Simulation summary

compound	symmetry	theory	result
Al1 Cl6 K1 Pb1	P312, No. 149	r2SCAN+rVV10	energy above the convex hull 91 meV per atom; energy of cohesion 3.52 eV atom⁻¹; crystallographic density D_x 3.10 g/cm^3; formation energy with SOC -1.752 eV atom⁻¹
Cs1 Ge1 O2 Rb1 S1	C2/m, No. 12	r²SCAN	energy above the convex hull 23 meV per atom; energy of cohesion 3.97 eV atom⁻¹; crystallographic density D_x 3.96 g/cm^3